Calculated properties

With DFT-r2SCAN, we obtain for tetragonal ScTi₂Co₃ in #123 a G-modulus of 85 GPa and an E of 213 GPa.
Calculations on orthorhombic Mn₂FeSn₃ in #65 with DFT-r2SCAN yield a K0 of 74 GPa.
With r2SCAN+rVV10, we obtain for an orthorhombic Cu₂SiS₃(100) slab in #36 an IP of 5.3 eV.
Calculations on the (101) surface of Ag2GaAlSe4 in I-4 with DFT-r2SCAN yield a surface energy of 0.4 J m⁻².
Calculations on BaLa3MgAlO8 in Pmc21 with DFT-HSE06 yield a formation energy per atom of -3.2 eV atom⁻¹.
Calculations on monoclinic Na₅IO₆ in #12 with DFT-HSE06 yield a calculated smallest valence-to-conduction band separation at the same k-point of 4.17 eV.
When LiAlO2 (phase not stated) is measured, the formation enthalpy is -1188.7 kJ/mol (298 K). Calculations on alpha-lithium aluminium oxide with DFT-r2SCAN yield a formation energy per atom of -3.0 eV atom⁻¹.
With DFT-r2SCAN, we obtain for AgAsO3 in C2/m a net spin moment of 0.0 μ_B/atom.